Q: What does LDA give for Ir₂ZnGa (P4/mmm)?
A: The E_f is -0.3 eV per atom.